At the PBEsol level, the band of the O-H stretch of hydrogen-bonded OH bonded to Si (one mode per cell) at the reacting site after the step O-Ru(C5H5)* + H2O + H2O → O-Ru(OH)* + CpH + H2O (earlier: RuCp2 binds at O-H and loses Cp as CpH) on α-cristobalite SiO2(101) with 4.9 single silanols per nm² (1.6 nm² cell) (remark: such values missed their lab check in r2SCAN+rVV10; the product may have lower forms) shows a harmonic wavenumber of 2898 cm-1.